Computed values

formula  space group  system  functional  remark  result
CuSn3O4  P4mm  +3% biaxial strain in the (001) plane, other dimensions held  DFT (LDA)  -  electronic density of states near the Fermi level (within about 0.2 eV) 0.253 states/eV per atom
hexagonal Pr2O3  -  [1-100] axis strained uniaxially by -3%  DFT (PBE)  -  electronic density of states near the Fermi level (within about 0.2 eV) 1.870 states/eV per atom; spin polarisation in the vicinity of the Fermi level 100 %; largest local magnetic moment (spin contribution) 1.842 μ_B; strain energy 4.384 meV atom⁻¹; tension-positive uniaxial stress -3.111 GPa
Pd  -  -  DFT (r2SCAN)  -  electronic density of states near the Fermi level (within about 0.2 eV) 2.066 states/eV per atom; average Fermi velocity 2.893 10⁵ m/s
rhombohedral Fe2BiTiO6  R3  -  DFT (PBEsol)  not the ground state  electronic density of states near the Fermi level (within about 0.2 eV) 0.571 states/eV per atom; spin polarisation in the vicinity of the Fermi level -99.11 %; largest local magnetic moment (spin contribution) 3.498 μ_B
Mo2GaC MAX phase  P63/mmc  +2.4% biaxial strain in the (0001) plane  DFT (r2SCAN)  -  electronic density of states near the Fermi level (within about 0.2 eV) 0.532 states/eV per atom
tetragonal AlFeLa2O6  P4/mmm  -  LAK  -  electronic density of states near the Fermi level (within about 0.2 eV) 0.229 states/eV per atom; spin polarisation in the vicinity of the Fermi level -53.37 %; largest local magnetic moment (spin contribution) 2.284 μ_B
tetragonal Al2NiRu  P4/mmm  +1.5% (001) biaxial strain  DFT (PBE)  -  electronic density of states near the Fermi level (within about 0.2 eV) 0.346 states/eV per atom; average Fermi velocity 5.344 10⁵ m/s; strain energy 5.632 meV atom⁻¹; average in-plane stress (tensile positive) 4.632 GPa
ZrMoS4  P-6m2  -  DFT (PBEsol)  doubtful  electronic density of states near the Fermi level (within about 0.2 eV) 0.168 states/eV per atom